Relaxed structures from a DFT study of these cases:
- interstitial Br in TiAl3 (I4/mmm); Br takes a site of Al and pushes that atom out
- a neutral Al vacancy in TiAl3 (I4/mmm); the lowest of the inequivalent Al sites
- Br trapped at a vacancy of Al in TiAl3 (I4/mmm); the lowest of the inequivalent Al sites
- a neutral Ti vacancy in TiAl3 (I4/mmm)
- Br trapped at a vacancy of Ti in TiAl3 (I4/mmm)
- Br migration by the interstitial mechanism in TiAl3 (I4/mmm); at rest Br takes a site of Al and pushes that atom out

They can include metastable forms, forms that only their symmetry keeps from distorting, and reference structures, such as a clean host or a free molecule. Many lattices were held, and may come from another functional. Learned potentials proposed many of the starting structures, and made any amorphous part.

A supercell (81 Al, 1 Br and 27 Ti atoms), relaxed in r2SCAN:
109
Lattice="-11.4657 0 0 0 11.4657 0 5.7329 -5.7329 -12.8346" pbc="T T T"
Al -3.823 -3.816 -12.806
Al 0.001 -3.816 -12.805
Ti -1.911 -1.915 -12.831
Al -3.818 -0.008 -12.826
Al -0.005 -0.009 -12.826
Ti -1.911 1.907 -12.828
Al -3.831 3.795 -12.817
Al 0.01 3.795 -12.817
Al 3.822 3.834 -12.818
Ti -5.711 5.722 -12.829
Ti -1.911 5.715 -12.821
Ti 1.89 5.722 -12.828
Al 3.822 -3.946 -12.567
Al 3.822 -0.01 -11.813
Al -5.678 -3.859 -10.656
Al 1.856 -3.859 -10.656
Al -1.911 -3.838 -10.692
Al -0.033 -1.95 -10.685
Al -3.789 -1.949 -10.685
Al -1.911 -0.004 -10.697
Al -3.793 1.934 -10.689
Al -0.027 1.935 -10.689
Al -5.687 3.835 -10.685
Al -1.911 3.824 -10.693
Al 1.865 3.835 -10.685
Al -3.802 5.72 -10.691
Al -0.019 5.72 -10.691
Al -5.545 -0.008 -10.569
Al 1.723 -0.009 -10.57
Al 3.822 2.096 -10.568
Al 3.822 5.679 -10.642
Al 3.822 -2.095 -10.545
Ti 3.821 -0.003 -8.598
Al -1.911 1.915 -8.552
Al -1.911 5.734 -8.551
Ti -3.81 7.633 -8.551
Ti -0.012 7.633 -8.551
Al -5.713 -1.927 -8.505
Al -1.911 -1.919 -8.548
Al 1.891 -1.927 -8.505
Ti -3.805 -0.001 -8.543
Ti -0.016 0 -8.543
Al -5.714 1.924 -8.519
Al 1.893 1.924 -8.519
Ti -7.643 3.832 -8.536
Ti -3.804 3.828 -8.542
Ti -0.018 3.827 -8.541
Al -5.718 5.727 -8.537
Al 1.897 5.726 -8.536
Ti -7.643 7.623 -8.539
Al -7.644 -1.898 -6.426
Al -3.824 -1.905 -6.427
Al 0.002 -1.905 -6.426
Al -5.735 0.004 -6.423
Al -1.911 -0.005 -6.422
Al 1.914 0.005 -6.422
Al -7.644 1.907 -6.419
Al -3.818 1.9 -6.424
Al -0.004 1.899 -6.424
Al -5.749 3.821 -6.429
Al -1.911 3.828 -6.41
Al 1.928 3.821 -6.429
Al -7.643 5.741 -6.424
Al -3.824 5.76 -6.428
Al 0.003 5.758 -6.428
Al -5.741 7.653 -6.425
Al -1.91 7.653 -6.425
Al 1.919 7.653 -6.425
Al -3.893 3.842 -4.436
Al 0.07 3.841 -4.436
Ti -9.537 -1.887 -4.293
Ti -5.75 -1.887 -4.293
Ti -1.911 -1.891 -4.31
Al -7.643 0.006 -4.304
Al -3.821 0.002 -4.31
Al 0.001 0.002 -4.309
Ti -9.553 1.899 -4.274
Ti -5.734 1.898 -4.275
Ti -1.911 1.918 -4.252
Al -7.643 3.808 -4.279
Ti -9.509 5.755 -4.313
Ti -5.778 5.756 -4.314
Al -7.644 7.673 -4.299
Al -3.851 7.682 -4.339
Al 0.029 7.682 -4.339
Ti -1.911 5.767 -4.237
Al -4.116 5.824 -2.288
Al 0.295 5.825 -2.287
Al -1.909 7.918 -2.27
Al -3.88 9.599 -2.152
Al 0.059 9.599 -2.152
Al -9.473 -0.05 -2.135
Al -5.814 -0.05 -2.134
Al -1.911 -0.038 -2.118
Al -3.983 1.747 -2.137
Al 0.161 1.748 -2.137
Al -7.643 1.911 -2.127
Br -1.91 3.352 -2.07
Al -9.54 3.783 -2.143
Al -5.748 3.783 -2.143
Al -7.644 5.73 -2.135
Al -9.498 7.713 -2.143
Al -5.788 7.712 -2.142
Al -7.643 9.556 -2.133
Al -1.911 5.713 -1.308
Ti -3.742 3.845 -0.024
Ti -0.08 3.846 -0.024
Ti -3.746 7.575 -0.014
Ti -0.075 7.576 -0.014

A supercell (80 Al, 1 Br and 27 Ti atoms), relaxed in r2SCAN:
108
Lattice="-11.4657 0 0 0 11.4657 0 5.7329 -5.7329 -12.8346" pbc="T T T"
Al -1.911 -3.822 -10.697
Al -3.822 -1.907 -10.691
Al 0.001 -1.908 -10.69
Al -5.729 0 -10.691
Al -1.911 -0.004 -10.706
Al 1.909 0 -10.69
Al -3.826 1.911 -10.707
Al 0.006 1.912 -10.707
Al 3.822 1.911 -10.697
Al -5.73 3.823 -10.69
Al -1.91 3.827 -10.707
Al 1.908 3.823 -10.691
Al -3.822 5.73 -10.69
Al 0 5.73 -10.691
Al -5.692 -3.82 -10.565
Al 1.871 -3.824 -10.565
Al 3.824 -1.871 -10.565
Al 3.821 5.693 -10.565
Al -1.911 -1.907 -8.557
Ti -3.819 0.003 -8.564
Ti -0.002 0.002 -8.564
Al -5.728 1.911 -8.557
Al -1.91 1.911 -8.572
Al 1.908 1.912 -8.557
Ti -3.819 3.819 -8.564
Ti -0.002 3.819 -8.564
Al -1.91 5.729 -8.557
Al -5.722 -1.901 -8.503
Al 1.903 -1.902 -8.504
Ti -7.643 0.01 -8.54
Ti -7.643 3.812 -8.54
Al -5.723 5.724 -8.504
Al 1.901 5.723 -8.503
Ti -7.643 7.643 -8.541
Ti -3.811 7.644 -8.54
Ti -0.01 7.644 -8.54
Al -7.643 -1.909 -6.401
Al -3.82 -1.912 -6.417
Al -0.001 -1.913 -6.417
Al -5.734 0.002 -6.417
Al -1.91 -0.001 -6.433
Al 1.914 0.002 -6.417
Al -7.643 1.911 -6.417
Al -3.823 1.911 -6.433
Al 0.002 1.911 -6.433
Al -5.734 3.82 -6.417
Al -1.911 3.823 -6.433
Al 1.913 3.82 -6.417
Al -7.643 5.731 -6.401
Al -3.819 5.735 -6.417
Al -0.001 5.734 -6.417
Al -5.731 7.644 -6.401
Al -1.91 7.644 -6.417
Al 1.91 7.644 -6.401
Al -7.643 -0.004 -4.277
Al -3.831 -0.01 -4.331
Al 0.01 -0.009 -4.33
Ti -9.544 1.911 -4.293
Ti -5.742 1.911 -4.293
Ti -1.911 1.911 -4.292
Al -7.644 3.826 -4.277
Al -3.83 3.831 -4.33
Al 0.01 3.832 -4.331
Ti -9.551 5.735 -4.269
Ti -5.734 5.735 -4.269
Ti -1.911 5.743 -4.293
Al -7.643 7.644 -4.262
Al -3.826 7.645 -4.277
Al 0.005 7.643 -4.277
Ti -1.91 9.545 -4.293
Ti -9.552 9.552 -4.269
Ti -5.735 9.552 -4.269
Al -1.912 -0.04 -2.269
Al -3.861 1.909 -2.269
Al 0.04 1.913 -2.269
Al -1.909 3.862 -2.269
Al -9.554 -0.002 -2.144
Al -5.732 -0.003 -2.143
Al -7.643 1.911 -2.136
Al -9.554 3.825 -2.143
Al -5.732 3.824 -2.144
Al -7.644 5.728 -2.127
Al -3.824 5.733 -2.144
Al 0.004 5.733 -2.143
Al -9.559 7.643 -2.127
Al -5.728 7.644 -2.127
Al -1.911 7.644 -2.136
Al -7.643 9.56 -2.127
Al -3.825 9.555 -2.143
Al 0.003 9.555 -2.144
Ti -7.643 0.009 0.001
Ti -3.757 0.065 0.001
Ti -0.067 0.068 0.001
Al -9.56 1.911 0
Al -5.726 1.911 0.001
Br -1.911 1.909 0
Ti -7.643 3.814 0.001
Ti -3.753 3.754 0
Ti -0.064 3.758 0.001
Al -9.567 5.721 0.001
Al -5.72 5.721 0.001
Al -1.91 5.727 0.001
Ti -7.643 7.644 0.001
Ti -3.813 7.644 0.001
Ti -0.009 7.644 0.001
Al -9.566 9.567 0.001
Al -5.72 9.568 0.001
Al -1.911 9.562 0.001

A supercell (80 Al, 1 Br and 27 Ti atoms), relaxed in r2SCAN:
108
Lattice="-11.4657 0 0 0 11.4657 0 5.7329 -5.7329 -12.8346" pbc="T T T"
Al -3.824 -3.832 -12.816
Al 0.002 -3.831 -12.816
Ti -1.911 -1.91 -12.827
Al -3.815 0 -12.827
Al -0.006 0 -12.828
Ti -1.91 1.911 -12.827
Al -3.823 3.832 -12.816
Al 0.003 3.833 -12.816
Ti -1.911 5.733 -12.83
Al 3.822 -3.737 -12.638
Al 3.822 3.738 -12.639
Al -5.71 -3.822 -10.677
Al -1.911 -3.825 -10.695
Al 1.887 -3.822 -10.677
Al -3.817 -1.908 -10.694
Al -0.004 -1.908 -10.694
Al 3.823 -1.885 -10.67
Al -5.721 0.001 -10.696
Al -1.911 0 -10.692
Al 1.9 0 -10.696
Al -3.817 1.909 -10.694
Al -0.004 1.909 -10.694
Al 3.822 1.885 -10.671
Al -5.709 3.823 -10.678
Al -1.91 3.826 -10.695
Al 1.888 3.823 -10.677
Al -3.816 5.733 -10.693
Al -0.006 5.733 -10.693
Al 3.822 5.733 -10.686
Al -5.73 -1.913 -8.556
Al -1.911 -1.916 -8.566
Al 1.909 -1.913 -8.556
Ti 3.822 0 -8.556
Al -5.731 1.913 -8.556
Al -1.911 1.916 -8.567
Al 1.909 1.913 -8.556
Ti -3.82 3.823 -8.556
Ti -0.001 3.823 -8.556
Ti 3.823 3.827 -8.562
Al -1.911 5.733 -8.556
Ti -3.82 7.643 -8.556
Ti -0.001 7.643 -8.556
Ti 3.822 7.638 -8.562
Ti -3.816 0.001 -8.55
Ti -0.005 0 -8.55
Al -5.728 5.733 -8.546
Al 1.906 5.733 -8.545
Al -7.644 -1.922 -6.416
Al -3.821 -1.934 -6.435
Al -0.001 -1.935 -6.434
Al -5.758 0 -6.441
Al -1.91 0 -6.426
Al 1.937 0.001 -6.441
Al -7.643 1.922 -6.416
Al -3.821 1.935 -6.434
Al 0 1.934 -6.435
Al -5.735 3.826 -6.418
Al -1.911 3.828 -6.419
Al 1.913 3.826 -6.418
Al -7.643 5.733 -6.42
Al -3.818 5.733 -6.417
Al -0.003 5.733 -6.417
Al -5.734 7.639 -6.418
Al -1.911 7.638 -6.419
Al 1.914 7.639 -6.418
Al -3.906 0 -4.473
Al 0.085 0 -4.472
Al -7.644 -0.001 -4.268
Ti -9.55 1.924 -4.276
Ti -5.736 1.923 -4.275
Al -7.644 3.829 -4.285
Al -3.812 3.82 -4.295
Al -0.01 3.82 -4.296
Ti -5.732 5.733 -4.284
Ti -1.911 5.733 -4.281
Ti 1.911 5.732 -4.285
Al -7.643 7.637 -4.285
Al -3.811 7.646 -4.296
Al -0.01 7.645 -4.295
Ti -9.551 9.542 -4.275
Ti -5.736 9.542 -4.275
Ti -1.911 -1.862 -4.238
Ti -1.911 1.862 -4.238
Al -9.563 0 -2.138
Al -5.723 0.001 -2.138
Br -1.911 0.001 -2.137
Al -7.644 1.905 -2.127
Al -3.928 2.017 -2.139
Al 0.106 2.016 -2.139
Al -1.911 3.813 -2.139
Al -9.518 3.859 -2.139
Al -5.77 3.86 -2.138
Al -7.644 5.733 -2.139
Al -3.815 5.734 -2.15
Al -0.006 5.732 -2.15
Al -9.518 7.607 -2.138
Al -5.769 7.607 -2.138
Al -1.91 7.653 -2.139
Al 0.106 9.45 -2.139
Al -3.927 9.45 -2.139
Al -7.643 9.561 -2.127
Ti -3.772 0.001 -0.039
Ti -0.049 0.001 -0.039
Ti -11.452 3.826 -0.001
Ti -3.834 3.826 -0.002
Al -1.91 5.733 -0.009
Ti -11.453 7.641 -0.002
Ti -3.834 7.64 -0.002

A supercell (81 Al, 1 Br and 26 Ti atoms), relaxed in r2SCAN:
108
Lattice="-11.4657 0 0 0 11.4657 0 5.7329 -5.7329 -12.8346" pbc="T T T"
Br -5.734 5.729 -11.975
Al -1.883 -3.783 -10.72
Al 1.885 -3.784 -10.719
Al -3.783 -1.884 -10.72
Al 0.001 -1.892 -10.692
Al 3.785 -1.885 -10.719
Al -5.733 0 -10.682
Al -1.892 0 -10.692
Al 1.893 0 -10.692
Al -3.784 1.884 -10.72
Al 0 1.892 -10.692
Al 3.784 1.884 -10.72
Al -1.884 3.785 -10.72
Al 1.884 3.784 -10.72
Al 0 5.733 -10.682
Al -5.732 -3.619 -10.571
Al -5.733 3.618 -10.569
Al -3.618 5.734 -10.57
Al 3.619 5.733 -10.568
Ti -3.817 -3.818 -8.565
Ti 3.818 -3.817 -8.566
Ti -3.817 3.817 -8.565
Ti 3.818 3.817 -8.565
Ti 0.001 -3.809 -8.548
Al -5.732 -1.877 -8.472
Al -1.905 -1.906 -8.549
Al 1.905 -1.905 -8.548
Ti -3.809 0.001 -8.549
Ti 0 0 -8.547
Ti 3.81 0 -8.549
Al -5.733 1.877 -8.47
Al -1.904 1.905 -8.549
Al 1.906 1.906 -8.549
Ti 0 3.809 -8.549
Al -5.732 5.733 -8.541
Al -1.876 5.733 -8.47
Al 1.877 5.732 -8.47
Al -7.649 -1.906 -6.409
Al -3.815 -1.906 -6.409
Al 0 -1.906 -6.407
Al -5.732 0 -6.394
Al -1.905 0 -6.407
Al 1.906 0 -6.407
Al -7.65 1.906 -6.409
Al -3.815 1.906 -6.409
Al 0 1.906 -6.407
Al -5.733 3.825 -6.416
Al -1.906 3.815 -6.409
Al 1.907 3.815 -6.409
Al -7.64 5.732 -6.416
Al -3.825 5.733 -6.417
Al 0.001 5.732 -6.393
Al -5.732 7.64 -6.417
Al 1.906 7.65 -6.409
Al -1.906 7.65 -6.409
Ti -5.733 -1.915 -4.288
Al -7.643 0 -4.26
Al -3.822 -0.001 -4.26
Ti -9.556 1.909 -4.268
Ti -5.732 1.914 -4.288
Ti -1.909 1.909 -4.268
Al -7.643 3.822 -4.284
Al -3.823 3.823 -4.284
Al 0.001 3.822 -4.26
Ti -5.732 5.732 -4.297
Ti -1.914 5.732 -4.288
Ti 1.915 5.732 -4.288
Al -7.642 7.642 -4.284
Al -3.822 7.643 -4.284
Al 0 7.643 -4.26
Ti -9.557 9.557 -4.267
Ti -1.909 9.556 -4.268
Al 0 0 -4.207
Al -7.625 1.927 -2.151
Al -3.84 1.927 -2.151
Al -9.539 3.84 -2.151
Al -5.733 3.829 -2.156
Al -1.926 3.84 -2.151
Al -7.636 5.732 -2.156
Al -3.829 5.733 -2.156
Al -9.538 7.625 -2.152
Al -5.732 7.636 -2.156
Al -1.927 7.625 -2.152
Al -7.625 9.539 -2.152
Al -3.84 9.539 -2.152
Al -9.509 0 -2.127
Al -5.732 0 -2.147
Al -1.956 -0.001 -2.127
Al 0.001 1.956 -2.127
Al 0 5.733 -2.147
Al 0 9.509 -2.127
Al -9.532 1.933 -0.079
Al -1.934 1.934 -0.081
Al -9.53 9.531 -0.081
Al -1.934 9.531 -0.082
Ti -7.605 0 -0.006
Ti -3.86 0 -0.007
Al -5.733 1.923 -0.014
Ti -7.618 3.847 -0.012
Ti -3.846 3.846 -0.011
Ti 0 3.859 -0.006
Al -9.543 5.732 -0.014
Al -5.732 5.732 -0.017
Al -1.922 5.733 -0.014
Ti -7.619 7.619 -0.012
Ti -3.847 7.618 -0.012
Ti 0 7.606 -0.007
Al -5.732 9.543 -0.014

A supercell (81 Al, 1 Br and 26 Ti atoms), relaxed in r2SCAN:
108
Lattice="-11.4657 0 0 0 11.4657 0 5.7329 -5.7329 -12.8346" pbc="T T T"
Al -1.908 -3.804 -10.702
Al -3.821 -1.898 -10.699
Al -0.001 -1.901 -10.68
Al -5.735 0.007 -10.691
Al -1.904 -0.008 -10.697
Al 1.9 0 -10.68
Al -3.809 1.89 -10.701
Al 0.008 1.903 -10.697
Al 3.803 1.908 -10.702
Al -5.725 3.761 -10.67
Al -1.891 3.809 -10.701
Al 1.897 3.82 -10.699
Al -3.762 5.724 -10.67
Al -0.007 5.734 -10.691
Al -5.708 -3.786 -10.603
Al 1.853 -3.809 -10.568
Al 3.808 -1.854 -10.569
Al 3.785 5.707 -10.603
Ti -3.822 -3.827 -8.565
Ti 3.826 -3.827 -8.571
Ti -3.818 0.001 -8.559
Al -1.911 1.91 -8.558
Ti -3.826 3.825 -8.581
Ti -0.002 3.817 -8.558
Ti 3.826 3.821 -8.565
Al -5.728 -1.895 -8.513
Al -1.916 -1.906 -8.547
Al 1.899 -1.9 -8.501
Ti -7.651 0.012 -8.533
Ti -0.005 0.004 -8.547
Al -5.731 1.902 -8.548
Al 1.906 1.915 -8.547
Al -5.728 5.727 -8.54
Al -1.903 5.73 -8.548
Al 1.894 5.727 -8.513
Ti -0.013 7.65 -8.533
Al -7.645 -1.907 -6.403
Al -3.823 -1.91 -6.417
Al -0.004 -1.908 -6.409
Al -5.735 0.001 -6.417
Al -1.912 -0.001 -6.421
Al 1.907 0.003 -6.409
Al -7.645 1.911 -6.417
Al -3.827 1.911 -6.43
Al 0 1.911 -6.421
Al -5.737 3.824 -6.425
Al -1.912 3.826 -6.43
Al 1.91 3.822 -6.417
Al -7.645 5.732 -6.412
Al -3.825 5.736 -6.425
Al -0.002 5.734 -6.417
Al -5.733 7.644 -6.412
Al -1.912 7.644 -6.417
Al 1.906 7.644 -6.403
Al -7.636 -0.002 -4.285
Al -3.839 -0.006 -4.321
Al 0.005 -0.006 -4.293
Ti -9.555 1.907 -4.268
Ti -5.745 1.917 -4.301
Ti -1.907 1.906 -4.263
Al -7.648 3.826 -4.287
Al -3.833 3.833 -4.332
Al 0.005 3.838 -4.32
Ti -9.551 5.733 -4.275
Ti -5.737 5.736 -4.287
Ti -1.918 5.745 -4.301
Al -7.644 7.643 -4.276
Al -3.828 7.647 -4.287
Al 0.002 7.635 -4.285
Ti -9.558 9.558 -4.252
Ti -5.734 9.55 -4.275
Ti -1.908 9.553 -4.268
Al -3.879 1.924 -2.265
Al -1.924 3.879 -2.265
Al -9.495 -0.009 -2.164
Al -1.947 -0.027 -2.231
Al 0.025 1.947 -2.231
Al -5.734 3.832 -2.153
Al -3.833 5.733 -2.153
Al 0.008 9.493 -2.164
Al -5.74 0.002 -2.142
Al -7.641 1.929 -2.131
Al -9.554 3.834 -2.134
Al -7.637 5.724 -2.137
Al -0.002 5.74 -2.142
Al -9.541 7.623 -2.133
Al -5.725 7.636 -2.137
Al -1.93 7.64 -2.131
Al -7.624 9.541 -2.133
Al -3.836 9.553 -2.134
Ti -7.644 0.008 0.001
Ti -3.792 0.082 0.001
Al -9.572 1.934 0.001
Al -5.744 1.921 0.001
Br -1.98 1.979 0.001
Ti -7.636 3.826 0.001
Ti -3.768 3.767 0.001
Ti -0.082 3.792 0.001
Al -9.562 5.72 0.001
Al -5.718 5.717 0.001
Al -1.922 5.744 0.001
Ti -7.615 7.615 0
Ti -3.828 7.635 0.001
Ti -0.009 7.643 0.001
Al -9.476 9.476 0
Al -5.72 9.563 0.001
Al -1.936 9.571 0.001
Al -11.322 11.32 0.001
